Simulation summary

[DFT (r2SCAN)] (100) tetragonal YMnAl surface (space group P4/nmm, #129), slab thickness = 6.3 Å: work function Φ = 3.49 eV